Calculated properties

compound; case; functional; remark; distance from Hf to its nearest bonded O neighbour [Å]; longest Hf–O bond length [Å]; shortest Hf–F bond length to the adsorbate [Å]; longest surface–adsorbate Hf–F bond [Å]
bare monoclinic HfO2(001); "surface Hf atom (bonded to 4 O, and to 2 F of the adsorbate; 0.8 Å below the adsorbate-free surface's top heavy atom) beside reacted SiF4 (split into F3Si (on Hf and O) and F (on Hf)), coverage 0.95 per nm²"; r2SCAN+rVV10; "the surface is metastable, as it has a lower form; other products may be lower"; 1.91; 2.13; 2.05; 2.32